r2SCAN meta-GGA run on ZnLi2Ge (P63/mmc), r2SCAN structure finished: ρλ along the a axis at constant λ = 37.3 ×10⁻¹⁶ Ω m², (ρ₀λ)_c, constant mean free path = 159 ×10⁻¹⁶ Ω m², ratio λ/⟨σ⟩ of mean free path to direction-averaged conductivity (constant λ) = 50.1 ×10⁻¹⁶ Ω m²